Computed values

According to DFT (PBEsol), tetragonal Pd$_5$InP in P4/mmm, #123 has a smallest principal value of the phonon-limited resistivity tensor at room temperature of 8.38 μΩ-cm, a ρ$_{max}$/ρ$_{min}$ over crystal directions of 1.68, a Ziman resistivity ρ$_e$-ph at T = 77 K of 1.94 μΩ-cm, a phonon-limited TCR at room temperature of 0.362 % per K, a Drude scattering time τ at room temperature of 37.2 fs and a PBEsol plasma energy of 3.38 eV.

According to DFT (r2SCAN), hexagonal SrPd$_5$ in P6/mmm, #191 has a smallest principal value of the phonon-limited resistivity tensor at room temperature of 17.36 μΩ-cm, a ρ$_{max}$/ρ$_{min}$ over crystal directions of 1.31, an electrical resistivity due to phonon scattering at 77 K, calculated with Ziman's formula and the r2SCAN functional of 4.14 μΩ-cm, a r2SCAN relative temperature coefficient of the electron-phonon resistivity, d(ln ρ)/dT, at room temperature of 0.35 % per K, an electron transport lifetime τ$_{tr}$ at room temperature (Drude model, r2SCAN) of 10.9 fs and an intraband plasma energy at the r2SCAN level of 4.67 eV.

At the DFT (PBEsol) level, tetragonal Zr$_2$TiIn in P4/mmm, #123 shows a smallest principal value of the phonon-limited resistivity tensor at room temperature of 37.23 μΩ-cm, a ρ$_{max}$/ρ$_{min}$ over crystal directions of 1.18, a Ziman resistivity ρ$_e$-ph at T = 77 K of 6.59 μΩ-cm, a phonon-limited TCR at room temperature of 0.36 % per K, a Drude scattering time τ at room temperature of 9.4 fs and a PBEsol plasma energy of 3.65 eV.

According to DFT (PBEsol), LaRh2Si2 in I4/mmm has a smallest principal value of the phonon-limited resistivity tensor at room temperature of 18.10 μΩ-cm, a ρ$_{max}$/ρ$_{min}$ over crystal directions of 2.03, a Ziman resistivity ρ$_e$-ph at T = 77 K of 3.57 μΩ-cm, a phonon-limited TCR at room temperature of 0.38 % per K, a Drude scattering time τ at room temperature of 11.1 fs and a PBEsol plasma energy of 4.02 eV.